DFT results

Within r²SCAN, Ba3MgIr2O9 in P-3m1 (remark: may be too low, without LO-TO splitting) is found to have a highest phonon frequency of 736 cm-1.
Y5Si3 in P63/mcm was studied in r²SCAN, where its highest phonon frequency equals 289 cm-1, its mean phonon frequency equals 169 cm-1, its Debye temperature of the mean phonon frequency equals 324 K, its widest phonon gap equals 50 cm-1, its zero point energy equals 31.4 meV/atom and its isochoric specific heat at 298 K equals 0.354 J/(g K). As measured, it has a Debye temperature of 348 K (calorimetric, low-temperature specific heat).